First-principles data

[r²SCAN+rVV10//rev-vdW-DF2] CH2* on F-precovered Ir(111), 13.6 F nm⁻², supercell area of 1.03 nm² (remark: the same calculation in rev-vdW-DF2 missed its lab check on clean surfaces): formation energy referenced to gas-phase CH4 and H2 = 0.51 eV
[rev-vdW-DF2] CH3CH(CH3)NC(CH3)NC(CH2)CH3* on the Ni-terminated δ-Ni2Si(100) surface (axes b < a < c) (remark: this method missed its lab check): formation energy referenced to gas-phase CH4, NH3 and H2 = 5.63 eV
[RPBE//rev-vdW-DF2] Ru(CH2CHCHCH2)(CO)_ads on ruthenium (0001) (remark: the same calculation in rev-vdW-DF2 missed its lab check): formation energy relative to Ru(s), CH4(g), H2O(g) and H2(g) = 6.38 eV
[RPBE//rev-vdW-DF2] Al(N(CH3)2)(iPr-amd) adsorbed on Al/Co-terminated CoAl(110), iPr-amd: N,N'-diisopropylacetamidinate (remark: the same calculation in rev-vdW-DF2 missed its lab check): formation energy relative to Al(s), CH4(g), NH3(g) and H2(g) = 8.85 eV
[RPBE//rev-vdW-DF2] CH2CN_ads on nickel (111) (remark: the same calculation in rev-vdW-DF2 missed its lab check): formation energy referenced to gas-phase CH4, NH3 and H2 = 3.87 eV
[RPBE//rev-vdW-DF2] MoHCp adsorbed on Si-terminated Mo3Si(110) (remark: the same calculation in rev-vdW-DF2 missed its lab check): formation energy E_f with respect to solid molybdenum and gaseous CH4 and H2 = 5.38 eV
[HSE06 (relaxed in HSE06)] substitutional nitrogen impurity (N_O) in an amorphous oxide of In and Ga in the atomic ratio 1:5, site: O, original coordination: 2 Ga (1.87, 1.94 Å) + 1 In (2.16 Å), Fermi level: CBM, reference states: ½N2 and ½O2 (remark: a learned potential made the glass; not checked against measurements, and a related check on crystals missed; one site in one model; includes a lasting rearrangement of the glass): E^f (q = +1) = 5.80 eV
[RPBE//rev-vdW-DF2] COH adsorbed on Mo(111) (remark: the same calculation in rev-vdW-DF2 missed its lab check): formation energy referenced to gas-phase CH4, H2O and H2 = 1.82 eV
[optB88-vdW//rev-vdW-DF2] Al(N(CH3)2)Br on the Al-terminated Al3Ti(110) surface (remark: the same calculation in rev-vdW-DF2 missed its lab check): formation energy relative to Al(s), HBr(g), CH4(g), NH3(g) and H2(g) = -1.63 eV
[optB88-vdW//rev-vdW-DF2] SiHF adspecies on the Si termination of TaSi2(10-12) (remark: the same calculation in rev-vdW-DF2 missed its lab check; the surface itself rearranges): formation energy referenced to gas-phase HF, SiH4 and H2 = -1.92 eV
[optB88-vdW//rev-vdW-DF2] CCCCC* on the Si-terminated RhSi(011) surface (MnP structure type, axes b < a < c) (remark: the same calculation in rev-vdW-DF2 missed its lab check): formation energy referenced to gas-phase CH4 and H2 = 10.07 eV
[rev-vdW-DF2] Mo(N(CH3)2)3 adsorbed on Si-terminated hexagonal MoSi2(10-11) (remark: this method missed its lab check): formation energy relative to Mo(s), CH4(g), NH3(g) and H2(g) = 4.40 eV
[optB88-vdW//rev-vdW-DF2] cyclo[CCCHCHCHCH] adsorbed on Mo/N-terminated β-Mo2N(001) (remark: the same calculation in rev-vdW-DF2 missed its lab check): formation energy referenced to gas-phase CH4 and H2 = 5.10 eV
[RPBE//rev-vdW-DF2] cyclo-C(CHCH2)CHCHCHCH adsorbed on Co(0001) (remark: the same calculation in rev-vdW-DF2 missed its lab check): formation energy referenced to gas-phase CH4 and H2 = 8.81 eV
[RPBE//rev-vdW-DF2] CH3O on the Al/Ni-terminated (110) surface of NiAl (remark: the same calculation in rev-vdW-DF2 missed its lab check): formation energy referenced to gas-phase CH4, H2O and H2 = 0.98 eV
[DD-PBE0] interstitial H in non-crystalline Ga-Zn oxide of metal ratio Ga:Zn = 1:2, mean over sites, Fermi level at the conduction band minimum, against ½H2 (remark: a learned potential made the glass; not checked against measurements; some of its traps are shallow in r2SCAN, and may ionise in a larger cell): E^f (q = -1) = -0.11 eV
[r²SCAN+rVV10//rev-vdW-DF2] W(C2H5)F3_ads on tungsten (110) (remark: the same calculation in rev-vdW-DF2 missed its lab check): formation energy relative to W(s), CH4(g), HF(g) and H2(g) = -2.62 eV
[DD-PBE0] interstitial F in non-crystalline In-Ga oxide of metal ratio In:Ga = 1:1, mean over sites, Fermi level at the conduction band minimum, against ½F2 (remark: a learned potential made the glass; not checked against measurements): E^f (q = -1) = -3.42 eV
[r2SCAN] STHs (O-O peroxide defect, q = +2) in a-In-Ga-O (In/Ga = 2/1), in the few-Å vicinity of a VBM O atom, initially threefold coordinated (Ga 1.94 Å, In 2.14 Å, In 2.14 Å), electron chemical potential at the CBM, w.r.t. the pristine film (remark: a learned potential made the glass; not checked against measurements, and a related check on crystals missed; one site in one model): E^f (q = +2) = 2.17 eV
[DD-PBE0] substitutional N at the O site in a-InGaZnO with In:Ga:Zn = 3:2:1, site-averaged, Fermi level at the conduction band minimum (n-type limit), ½N2 and ½O2 references (remark: a learned potential made the glass; not checked against measurements, and a related check on crystals missed; a single hole may be bound too weakly): E^f (q = 0) = 4.68 eV
[HSE06] interstitial O in non-crystalline Ga-Zn oxide of metal ratio Ga:Zn = 5:1, at a site where it rests at charge 0 as a peroxide ion, with O bonded to Ga at 1.90 Å, Ga at 2.23 Å, Zn at 2.36 Å, and O bonded to Ga at 1.96 Å, Ga at 2.08 Å, Fermi level at the conduction band minimum, against ½O2 (remark: a learned potential made the glass; not checked against measurements, and a related check on crystals missed; one site in one model): E^f (q = 0) = 1.24 eV, E^f (q = -2) = -2.39 eV
[RPBE//rev-vdW-DF2] CoH(PF3)3 on Co/Si-terminated CoSi(100) with 15.4 preadsorbed Si atoms per nm², supercell area of 1.56 nm² (remark: the same calculation in rev-vdW-DF2 missed its lab check on clean surfaces; the layer is metastable): formation energy relative to Co(s), HF(g), PH3(g) and H2(g) = -4.30 eV, adsorption energy difference from the bare surface (positive if weaker) = 0.37 eV
[DD-PBE0] Cl on O's site in amorphous In-Zn oxide (In:Zn = 5:1), at an O site originally bonded to Zn at 1.90 Å, In at 2.09 Å, In at 2.22 Å, Fermi level at the conduction band minimum, against ½Cl2 and ½O2 (remark: a learned potential made the glass; not checked against measurements; one site in one model): E^f (q = +1) = 0.97 eV
[RPBE//rev-vdW-DF2] Ti(N(CH3)2)CpN adsorbed on N/Ti-terminated TiN(100) (remark: the same calculation in rev-vdW-DF2 missed its lab check): formation energy relative to Ti(s), CH4(g), NH3(g) and H2(g) = 7.35 eV